{"formula": "HfMoAs", "sg": "P31m", "case": "Ga substituting for As (9-fold site), 1 in 9", "xc": "PBEsol", "N(E) within ~0.4 eV of E_F [states/eV per atom]": 0.580}
{"formula": "Co10Fe3Mn", "sg": "#6", "xc": "r2SCAN", "N(E) within ~0.4 eV of E_F [states/eV per atom]": 0.727, "near-E_F spin polarization [%]": -61.89, "maximum site-projected spin moment [Bohr magnetons]": 3.432}
{"formula": "SnZnRh", "sg": "#216", "xc": "AM05", "N(E) within ~0.4 eV of E_F [states/eV per atom]": 0.464}
{"formula": "Zn2Au4YMg", "sg": "#166", "case": "Sc-on-Y substitution, on 1 of 4 sublattice sites", "xc": "r²SCAN+D3(BJ)-ATM", "N(E) within ~0.4 eV of E_F [states/eV per atom]": 0.350}